First-principles data

compound & space group & case & theory & remark & result \\
\hline
NbMoW$_2$S$_4$Se$_4$ & P$\bar{6}$m2, #187 & - & DFT (LDA) & - & calculated band gap 0.00 eV \\
TiPtSe$_2$Te$_2$ & P$\bar{3}$m1, #164 & at 1 gigapascals & r2SCAN+rVV10 & - & calculated band gap 0.00 eV \\
RhCo & P4/mmm, #123 & - & DFT (r2SCAN) & doubtful: it includes the strain energy of another functional's geometry & total-energy difference E − E(ordered R$\bar{3}$m) 197.6 meV atom⁻¹ \\
SnC & P63mc & at 4 GPa & DFT (r2SCAN) & - & calculated band gap 1.24 eV \\